Compound & Symmetry & Case & Method & Ionization potential [eV] \\
\hline
SnSi2Ge3 & Cmc21 & (110) surface, 7.9 Å film, hydrogen-capped & r2SCAN & 4.85 \\